crystal & symmetry & case & method & remark & result \\
\hline
Sn$_{3}$C$_{2}$Ge & P3m1 & - & LDA & - & average DOS within approximately ±0.2 eV of the Fermi level 0.150 states/eV per atom \\
SbVSe$_{4}$ & - & 2D slab, with the lattice vectors of SbNbSe$_{4}$ & PBE & doubtful & average DOS within approximately ±0.2 eV of the Fermi level 0.684 states/eV per atom; max. atomic spin moment m$_{s}$ 0.982 μB \\
Hf$_{2}$Nb$_{3}$SiCN$_{3}$ & Imm2 & - & PBE & - & average DOS within approximately ±0.2 eV of the Fermi level 0.498 states/eV per atom \\
LuHg & Pm-3m & with the lattice vectors of LaHg & RPBE & - & average DOS within approximately ±0.2 eV of the Fermi level 0.753 states/eV per atom; mean carrier speed at the Fermi energy 5.569 10⁵ m/s \\